Computed values

compound & space group & case & functional & remark & formation energy with Fermi level in mid gap [eV] \\
\hline
Bi2SrO6 & #162 & W incorporated on the Bi sublattice (WBi), Δμ from equilibrium with the host's decomposition products & r2SCAN with HSE06 band edges & - & 0.35 \\
In2Ra2O5 & #46 & vanadium incorporated on the In sublattice, 4b position, fractional coordinates 0.25, 0.56, 0.02, optimal growth conditions for forming the defect & r2SCAN with HSE06 band edges & further charges may be stable & -1.49 \\
barium zincate (BaZnO2) & #152 & Ba self-interstitial (Ba_i), Δμ at the growth limit of lowest defect ΔHf & r2SCAN with HSE06 band edges & further charges may be stable & 1.98 \\
CdI2-type hafnium disulphide & - & O incorporated on the S sublattice (OS), Δμ at the growth limit of lowest defect ΔHf & r2SCAN+rVV10 with HSE06 band edges & - & 0.73 \\
InBi3O6 & #148 & In-on-Bi antisite (InBi), Δμ at the growth limit of lowest defect ΔHf & r2SCAN with HSE06 band edges & further charges may be stable & 0.50 \\
TiHf7O16 & #1 & Al incorporated on the Ti sublattice (AlTi), Δμ at the growth limit of lowest defect ΔHf & r2SCAN with HSE06 band edges & - & 0.83 \\
hafnia (HfO2) & #29 & Ca incorporated on the Hf sublattice (CaHf), Δμ at the growth limit of lowest defect ΔHf & r2SCAN with HSE06 band edges & further charges may be stable & -0.38 \\
aluminium selenide (Al2Se3) & #9 & Mn incorporated on the Al sublattice (MnAl), Wyckoff site 4a, (x, y, z) = (0.03, 0.25, 0.5), atomic chemical potentials minimizing the defect formation energy & r2SCAN+rVV10 with HSE06 band edges & - & 0.20 \\